DFT results

| Formula | Symmetry | System | expt. | Functional | Remark | Result |
|---|---|---|---|---|---|---|
| Sn2S3Te | - | two-dimensional crystal | - | HSE06 | - | calculated largest gap near EF 1.279 eV; calculated energy gap between occupied and unoccupied states 1.279 eV |
| ecandrewsite (ZnTiO3) | - | iridium at the zinc position (Ir_Zn), 1 in 14 | undoped ZnTiO3 (R-3): band gap = 3.1 eV | HSE06 | - | calculated largest gap near EF 2.675 eV; calculated energy gap between occupied and unoccupied states 0.000 eV; net spin magnetic moment per cell 1 μB; maximum local spin moment 0.132 μB |
| Gd2SnS5 | No. 55 | - | - | HSEsol | - | calculated largest gap near EF 0.754 eV; calculated energy gap between occupied and unoccupied states 0.754 eV; maximum local spin moment 7.015 μB |
| SnZrCl6 | No. 148 | germanium at the tin position (Ge_Sn), 1 in 4 | - | TASK | doubtful: the cells may differ in a second way, such as a distortion that only some of them made, so their differences needn't come from the stated change | calculated largest gap near EF 3.679 eV; calculated energy gap between occupied and unoccupied states 3.679 eV |